Simulation summary

binary-encounter-Bethe (BEB) theory on Hartree-Fock orbitals with an ωB97M-V threshold run on gaseous SnCl3(acac), name: (acetylacetonato)trichlorotin (remark: this method missed its lab check) finished: total electron ionization (EI) cross-section maximum = 24.9 Å²
TASK run on As monovacancy near the interface of Al2O3-capped, Ga-terminated GaAs(001), 7.6 Å into the GaAs from interface 1, the upper cation-terminated (001) face of GaAs against Al2O3, at a site bonded to 4 Ga (remark: one site in one model; the same calculation in HSE06 missed its lab check) finished: effective Hubbard correlation energy U of the defect at charge +2 = -0.42 eV, effective Hubbard correlation energy U of the defect at charge +1 = 1.25 eV, effective Hubbard correlation energy U of the defect at charge 0 = -0.15 eV